The reaction AlCl3(g) → AlCl2* + Cl* (dissociative adsorption) at two neighbouring top atoms (bare C and bare C) on otherwise H-passivated 4H-SiC(000-1) (in-plane supercell area 0.98 nm²) was studied in HSE06-D3(BJ)//r2SCAN+rVV10 (remark: not checked against measurements), where its adsorption energy before reaction (negative if bound) equals -3.58 eV.
The reaction O-Hf(NEtMe)3* + MeOH → O-Hf(NEtMe)2(OMe)* + HNEtMe (co-reactant's ligand exchange; following O-H* + Hf(NEtMe)4 → O-Hf(NEtMe)3* + HNEtMe; the grafted Hf is bonded to one O and one OH of the surface) on α-cristobalite SiO2(101) with single silanols (one OH per surface Si) at 4.9 per nm² (in-plane supercell area 1.63 nm²) was studied in rev-vdW-DF2//r2SCAN+rVV10 (remark: not checked against measurements), where its adsorption energy before reaction (negative if bound) equals -0.82 eV, its reaction energy from separated reactants to separated products equals -0.38 eV, its E_rxn at the most stable site found (separated products vs. separated reactants) equals -0.73 eV, its reaction energy from separated reactants to adsorbed products, before desorption equals -0.97 eV and its desorption energy of the volatile product equals 0.58 eV.
The etch step (*Si)3Si• + Br2(g) → (*Si)3SiBr + Br(g) (the dangling bond taking Br from Br2) on Si(111) with one F on each top Si atom (1.15 nm² slab cell) was studied in HSE06-D3(BJ)//r2SCAN+rVV10 (remark: not checked against measurements; without the halogen atom's spin-orbit coupling), where its adsorption energy before reaction (negative if bound) equals -0.49 eV, its reaction energy from the separated reactants to the separated products equals -1.43 eV and its reaction energy from the separated reactants to the adsorbed products, before desorption equals -1.65 eV.
The etch step HF(g) → F (on 1 In) + H (on 1 O) (HF splitting its H-F bond, starting over Zn and O) on a-InGaZnO4 surface, OH coverage 6.9 nm⁻² (1.16 nm² slab cell) was studied in RPBE//r2SCAN+rVV10 (remark: not checked against measurements; one patch of a glass that a learned potential made; the surface is metastable, as it has a lower form), where its adsorption energy before reaction (negative if bound) equals -0.51 eV and its E(product) − E(separated reactants) equals -0.39 eV.
Within r2SCAN+rVV10, the reaction NH3(g) → NH2* + H* (dissociative adsorption) at neighbouring atoms of two dimers in one row (bare Ge and bare Ge) on clean Si(001)-(2×1) surface (in-plane supercell area 2.36 nm²) (remark: not checked against measurements; the adsorbed state is at another site) is found to have an adsorption energy before reaction (negative if bound) of -1.68 eV.
Within HSE06-D3(BJ)//r2SCAN+rVV10, the etch step (*Ge)2(*GeH)GeH + HCl(g) → (*Ge)2GeHCl + *GeH2 (HCl breaking the Ge-Ge dimer bond) on Ge(100)-(2×1), with one H on each dimer atom (1.28 nm² cell) (remark: not checked against measurements) is found to have a reactant adsorption energy (negative if bound) of -0.19 eV and an E(product) − E(separated reactants) of -0.58 eV.